| Compound | Symmetry | Method | E_form [eV/atom] |
|---|---|---|---|
| ZnGaON | Pmc21 | r2SCAN meta-GGA | -1.11 |